Calculated properties

formula & system & functional & remark & total-energy difference E − E_R3m [meV per atom] \\
\hline
wurtzite SiC & initial structure: wurtzite & PW91 & doubtful: it includes the strain energy of another functional's geometry & -638.0 \\